First-principles data

bare (111)-oriented iridium surface, surface Ir atom (bonded to 9 Ir, and to O of the adsorbate; 0.1 Å above the adsorbate-free surface's top heavy atom) beside intact adsorbed acetic acid, adsorbed at a surface density of 0.98 × 10¹⁴ per cm² / RPBE ΔSCF on r2SCAN+rVV10 geometries / Ir 4f7/2 core-level binding energy relative to E_F (calibrated against one experimental peak): 60.69 eV / Ir 4f7/2 chemical shift referenced to the substrate's own Ir 4f7/2 line: -0.12 eV